r2SCAN+rVV10//rev-vdW-DF2 run on conversion of Al(CH3CH(CH2)CH3)2* and TiF4* to Al(CH3CH(CH2)CH3)2F* and TiF3* on aluminum-terminated γ-TiAl(110) (remark: the same calculation in rev-vdW-DF2 missed its lab check; no saddle was found on the path; the slab's lower magnetic state isn't used) finished: barrier along the proposed path, relative to the separately adsorbed reactants = 0.55 eV